DFT results

crystal; case; method; remark; H-O distance at the transition state (a bond that the reaction forms) [Å]; Ta-N distance at the transition state (a bond that the reaction forms) [Å]; N-H distance at the transition state (a bond that the reaction breaks) [Å]; Ta-O distance at the transition state (a bond that the reaction breaks) [Å]; lower bound on the transition state's imaginary frequency [cm-1]; zero-point correction to the transition-state energy (relative to the separated reactants) [eV]
amorphous Ta₂O₅ with 4.7 OH per 100 Å² of surface; reaction OH* + aniline → NHPh* + H2O, 1.27 nm² cell; r2SCAN+rVV10; "one patch of a glass that a learned potential made; the slab has a lower form"; 1.13; 2.20; 1.40; 2.19; 845; -0.04